Co2B (I4/mcm), dilute Ca solute on Co's site | DFT (r2SCAN) (remark: with a chemical potential of 0.0 eV for the replaced atom) | heat of solution from its element 3.66 eV
CsCl-type RuSi (Pm-3m), dilute limit of Ba doping | DFT (r2SCAN) (remark: it replaces Si; with a chemical potential of -1.3 eV for the replaced atom) | heat of solution from its element 4.94 eV
tetragonal BaNb7O9 (P4/mmm), dilute limit of Co doping | DFT (r2SCAN) (remark: it replaces Nb; with a chemical potential of -0.13 eV for the replaced atom) | heat of solution from its element 1.74 eV
rutile RuO2, dilute Ti atom occupying a Ru lattice site | DFT (r2SCAN) (remark: with a chemical potential of -1.38 eV for the replaced atom) | heat of solution from its element -7.23 eV
β-Mo2N, dilute limit of W doping | DFT (r2SCAN) (remark: it replaces Mo; with a chemical potential of 0.0 eV for the replaced atom) | heat of solution from its element 0.23 eV
TaAs (I41md), dilute Mn solute | DFT (r2SCAN) (remark: it replaces Ta; with a chemical potential of -0.93 eV for the replaced atom) | heat of solution from its element 0.67 eV
tetragonal YPd5Al2 (I4/mmm), dilute limit of Sc doping | DFT (r2SCAN) (remark: it replaces Y; with a chemical potential of -2.23 eV for the replaced atom) | heat of solution from its element -2.05 eV
C49 ZrSi2, dilute limit of Ni doping | DFT (r2SCAN) (remark: it replaces Si; with a chemical potential of -0.01 eV for the replaced atom) | heat of solution from its element 0.05 eV
monoclinic ordered TiGe0.75Si0.25 (P2_1/m), dilute limit of Sn doping | DFT (r2SCAN) (remark: it replaces Ge; with a chemical potential of 0.0 eV for the replaced atom) | heat of solution from its element 1.27 eV
cubic VN, dilute B atom occupying a N lattice site | DFT (r2SCAN) (remark: with a chemical potential of -1.58 eV for the replaced atom) | heat of solution from its element 0.41 eV
γ-brass Cu9In4, dilute limit of S doping | DFT (r2SCAN) (remark: it replaces Cu; with a chemical potential of 0.0 eV for the replaced atom) | heat of solution from its element 0.44 eV
Sr2Bi2Ti2OF2 (I4/mmm), dilute Au solute | DFT (r2SCAN) (remark: it replaces O; with a chemical potential of -5.67 eV for the replaced atom) | heat of solution from its element -0.37 eV